Calculated properties

activated complex in the gas-phase protolytic reaction between BBr(OCH3)2 and CH3OH that yields B(OCH3)3 and HBr, along the singlet reaction coordinate / ωB97X-D3(BJ) / magnitude of the imaginary vibrational frequency 188 cm^-1 / sum of Hirshfeld atomic charges Σq over the fragment from reactant 1 -0.30 e
α-Al2O3 in R-3c, Cl–C defect pair (Cl_O–C_Al), charge +1, spin 1/2, about C1 symmetry, nucleus: Cl with 3 Al at 2.13 to 2.27 Å and 1 C at 2.39 Å, part of the defect, 2.39 Å from the atom with the most spin / r2SCAN on HSE06 geometries / spin-up minus spin-down electron count in the atom's Voronoi cell 0.052 electrons
elementary step Si3H8* → SiH3SiH2* + SiH3* on the Si-terminated tetragonal WSi2(112) slab bearing 6.4 Br per nm², surface cell area 1.24 nm² / optB88-vdW//rev-vdW-DF2 (remark: the same calculation in rev-vdW-DF2 missed its lab check on clean surfaces' barriers; the layer has a lower arrangement that the search missed; the surface itself rearranges; the layer rearranges into a higher form than its reference, and a lower one may exist; DFT didn't follow the whole path) / transition-state energy relative to the gas-phase reactant 1.16 eV / difference in gas-referenced transition-state energy between the covered and clean surfaces (covered − clean) 1.19 eV
β-Si3N4(0001) with 6.0 NH2 and 6.0 NH per nm², etch step (*N)2(*NH)SiF + HF(g) + H2O(g) → (*N)2SiF2···*NH2 + H2O(g) (HF adding across the Si-N back bond (to *NH), with H2O as the proton's relay; biaxially strained by -4%), 1.38 nm² cell / transition-state theory on HSE06-D3(BJ)//r2SCAN+rVV10 with a CCSD(T) cluster correction (remark: r2SCAN+rVV10 missed its lab check on barriers; other bonds change too; the products lie above the transition state) / log10 of the rate constant in s⁻¹ for reaction from the adsorbed state at 25 °C -17.8 / log10 of the rate constant in s⁻¹ for reaction from the adsorbed state at 250 °C -4.9 / log10 of the rate constant in s⁻¹ for reaction from the adsorbed state at 600 °C 1.9
clean Rh(111) single-crystal surface, ordered monolayer of the carboxylic acid C13H10O2 (R-COOH → RCOO* + ½ H2, R = biphenyl-4-yl), molecular coverage 4.02 nm⁻², 2 per periodic cell / optB88-vdW on rev-vdW-DF2 geometries (remark: not checked against measurements; noisy by about 0.05 eV) / work function of the bare surface 5.45 eV
Si2N2O in Cmc21, C on N's site next to interstitial H, in its lowest form at each charge / DFT-r2SCAN (remark: not checked against measurements) / P_min (q = 0), lowest principal value of the elastic dipole tensor Pij (P > 0 for expansion) -0.2 eV / P2 (q = 0), elastic dipole tensor eigenvalue with P1 ≤ P2 ≤ P3 (positive for expansion) 2.3 eV / largest principal value of the elastic dipole tensor in charge state 0 (positive for lattice expansion) 4.3 eV
germanium (100) surface (2×1) whose dimers each carry one hydrogen atom and one SH group, with all the groups on the same side of the row, F atom (in F5W; bonded to W; F-W 1.89 Å) of the adsorbed product of the step S-H* + WF6 → S-WF5* + HF, adsorbed at a surface density of 0.78 × 10¹⁴ per cm² / r2SCAN on r2SCAN+rVV10 geometries (remark: the product may have lower forms) / Bader atomic charge q(F) in the electronic ground state -0.61 e
AlN with dual cation substitution by Li (8.33%) and P (8.33%) in the layered-hexagonal (h-BN-type) phase, layers held planar, unstressed, disorder represented by a single Al40Li4P4N48 quasirandom cell / HSE06 on r2SCAN+rVV10 geometries (remark: not checked against measurements) / valence band top measured from that of the wurtzite phase, using anion alignment 0.07 eV / lowest unoccupied level relative to that of the wurtzite phase, aligned at the anions 0.44 eV
isolated Mo adatom on Au(111) under 1.5% biaxial tensile strain / DFT-PBEsol (remark: not checked against measurements) / minimum activation energy for surface diffusion by hopping 0.067 eV / adatom–substrate atom exchange barrier 0.487 eV
Ni replacing Si at the coincidence-lattice interface between Si-terminated CoSi2(111) and β-Si3N4(0001), preferred site, area per solute 0.49 nm², surface cell ratio 4:1, relative rotation 0°, residual Si3N4 strain -1.2% / -1.2% / DFT-r2SCAN (remark: an idealized interface, with no sites tried inside the Si3N4) / d_min(Ni-Si) at the Ni solute 2.28 Å / d_min(Ni-Co) at the Ni solute 2.33 Å / Bader partial charge of the Ni impurity atom -0.12 e / μ_Hirshfeld(Ni solute) 0.00 μ_B / V_Vor(Ni solute) 13.2 Å³
Al_1 on Ag(110) / transition-state theory on r2SCAN+rVV10 (remark: this method missed its lab check on barriers) / single-path hopping rate in the most favorable direction at 25 °C 8.5e+08 s⁻¹ / single-path hopping rate in the most favorable direction at 100 °C 4.4e+09 s⁻¹ / single-path hopping rate in the most favorable direction at 250 °C 2.9e+10 s⁻¹ / single-path hopping rate in the most favorable direction at 400 °C 8.3e+10 s⁻¹
monoclinic ZrO2, Ta–Mg defect pair (Ta_Zr–Mg_Zr), charge -2, spin 1/2, about C1 symmetry, nucleus: O with 3 Zr at 2.13 to 2.27 Å and 1 Ta at 2.19 Å, 2.19 Å from the atom with the most spin / DD-PBE0 on HSE06 geometries / ¹⁷O A_iso 0.63 MHz / A_dip(¹⁷O) (A∥ = A_iso + 2A_dip) -3.81 MHz / e²qQ/h for ¹⁷O -1.06 MHz / spin-up minus spin-down electron count in the atom's Voronoi cell 0.040 electrons